First-principles data

* S-site-doped 2H-WS$_{2}$ (P63/mmc) with an atomic ratio F/(S + F) of 2.08% (7.7×10²⁰ cm⁻³), bulk layered crystal, periodic array of neutral dopants, at the undoped r2SCAN+rVV10 lattice, a competing form, site symmetry 3m: r2SCAN+rVV10 (remark: not checked against measurements) energy relative to the preferred form with site symmetry m 0.24 eV, average first-shell distance around fluorine 2.298 Å, off-centre displacement of fluorine 0.18 Å, total spin moment per impurity 0.96 μ_B